DFT results

| Compound | Symmetry | Method | Result |
|---|---|---|---|
| Mg6Zn2Sn | Immm | r2SCAN | interband ε2 (3 eV) 7.6; interband ε2 (5 eV) 1.6 |
| YPSe4 | P21/c | r²SCAN+rVV10 shifted to the HSE06 gap | computed onset above band gap 0.42 eV; onset of direct absorption at 10 per μm 3.18 eV; direct absorption at 589 nm 0.096 per μm; efficiency of an ideal solar cell 0.5 μm thick by direct absorption 12.4 % |
| La17Al4Si9N33 | F-43m | r²SCAN shifted to the HSE06 gap | direct absorption at 589 nm 0.00 per μm; efficiency of an ideal solar cell 0.5 μm thick by direct absorption 5.4 % |
| CsZnScF6 | Imma | HSE06 | computed least direct gap 7.29 eV; computed band gap with spin-orbit coupling 7.23 eV |
| Rb4PoO | Cmcm | HSE06 | computed band gap 1.81 eV |
| PbAs2O6 | P-31m | r2SCAN | mean Bader charge (Pb) 1.57 e; mean Bader charge (As) 2.86 e; mean Bader charge (O) -1.22 e |
| SmRu2Ge2 | I4/mmm | r2SCAN | mean Bader basin volume (Sm) 18.3 Å³; mean Bader basin volume (Ru) 18.9 Å³; mean Bader basin volume (Ge) 16.9 Å³ |
| Y2Ni2Cu3 | C2/m | r2SCAN | elastic constant (C11) 162 GPa; elastic constant (C12) 76.8 GPa; elastic constant (C13) 61.8 GPa; elastic constant (C22) 155 GPa; elastic constant (C23) 102 GPa; elastic constant (C33) 153 GPa |
| LaSb5O12 | R-3m | r2SCAN | gap slope with pressure 38.6 meV/GPa; computed gap slope with log volume -3.50 eV; computed least direct gap slope with log volume -4.37 eV; hydrostatic bulk modulus 90.6 GPa |
| X2-lutetium oxyorthosilicate | C2/c | r²SCAN shifted to the HSE06 gap | onset of direct absorption at 1 per μm 6.48 eV; computed onset above band gap 0.23 eV; onset of direct absorption at 10 per μm 7.63 eV; direct absorption at 589 nm 0.00 per μm; efficiency of an ideal solar cell 0.5 μm thick by direct absorption 0.0 % |
| CaY5 | Cm | r2SCAN | resistivity times mean free path along worst axis 124 ×10⁻¹⁶ Ω m² |
| C24H18N4 | P-1 | r²SCAN+rVV10 shifted to the HSE06 gap | onset of direct absorption at 1 per μm 3.50 eV; computed onset above band gap 0.31 eV; onset of direct absorption at 10 per μm 3.72 eV; direct absorption at 589 nm 0.00 per μm; efficiency of an ideal solar cell 0.5 μm thick by direct absorption 1.2 % |
| C18H12AuS12 | P-1 | r²SCAN+rVV10 | elastic constant (C11) 32.9 GPa; elastic constant (C12) 4.5 GPa; elastic constant (C13) 11.2 GPa; elastic constant (C22) 29.6 GPa; elastic constant (C23) 14.1 GPa; elastic constant (C33) 82.0 GPa |
| Ca2Ir3CuSn4 | P-4m2 | r2SCAN | nearest neighbours (Ir–Sn) 2.59 Å; nearest neighbours (Cu–Sn) 2.62 Å; nearest neighbours (Ca–Sn) 3.40 Å |
| MnVP2O7 | C2 | r²SCAN+U | elastic constant (C46) 17.5 GPa |
| Hf2CuZn | Amm2 | r2SCAN | absorption of a small sphere in water (400 to 700 nm) 23 μm²/μm³; absorption of a small sphere in water (700 to 1350 nm) 6.4 μm²/μm³ |
| ordered Ba0.5Ca0.5PtSn2 | Amm2 | r2SCAN | mean Bader charge (Ba) 1.21 e; mean Bader charge (Ca) 1.42 e; mean Bader charge (Pt) -1.42 e; mean Bader charge (Sn) 0.05 e |
| ZnNiAs2O7 | P21/c | r²SCAN+U | elastic constant (C46) -13.1 GPa |
| Mg2CoH4 | Cmcm | HSE06 | computed least direct gap 1.59 eV |
| CaPdP | I41md | r2SCAN | reflectance (450 nm) 37 %; reflectance (550 nm) 47 %; reflectance (633 nm) 46 %; reflectance (650 nm) 47 % |
| La2TiN3H | Immm | r²SCAN shifted to the HSE06 gap | computed onset above band gap 0.01 eV; onset of direct absorption at 10 per μm 1.95 eV; direct absorption at 589 nm 13 per μm; efficiency of an ideal solar cell 0.5 μm thick by direct absorption 25.0 % |
| TlCaCo2Cl8 | P-1 | r²SCAN+U+rVV10 | electron density of states mass 9.2 m_e; effective density of conduction states at 300 K 7e+20 per cm³; distance to the next conduction band of its spin 2.59 eV; hole mass 7.3 m_e; hole density of states mass 5.9 m_e; effective density of valence states at 300 K 3.6e+20 per cm³ |
| Y3CuGeSe7 | P63 | r2SCAN | hole mass (in the ab plane) 0.72 m_e; hole mass (along c) 3.3 m_e |
| MgHfRuPt | F-43m | r2SCAN | reflectance (450 nm) 40 %; reflectance (550 nm) 44 %; reflectance (633 nm) 48 %; reflectance (650 nm) 51 % |